clean W(110) surface, MoO2Br2 adsorbed on a full inhibitor layer of bis(dimethylamino)dimethylsilane (bound by SiMe2(NMe2)2 → SiC4H12N* + C2H6N*; 1.3 per nm²), less one molecule per cell,, 1.48 nm² surface unit cell by r²SCAN+rVV10 => shortest distance from the molecule's O to the surface's W 2.08 angstrom, shortest distance from the molecule's Mo to the surface's W 2.54 angstrom, Δz of the precursor's Mo from the undisturbed layer's top heavy atom, positive above it -1.3 angstrom, Bader charge of the adsorbate -1.73 e